First-principles data

| formula | case | theory | remark | ¹⁷O NMR quadrupolar coupling parameter C_Q [MHz] |
|---|---|---|---|---|
| amorphous InGaZnO4 | O atom (bonded to 2 In and 1 Ga; 3.25 Å from the defect) at an O vacancy (charge 0; the missing O was bonded to 2 In, 1 Ga and 1 Zn; nearest metals Ga at 1.4 Å, In at 2.0 Å, Zn at 2.5 Å, In at 2.7 Å and Zn at 3.2 Å) | HSE06 on r2SCAN geometries | such values missed their lab check; a learned potential made the glass | 6.12 |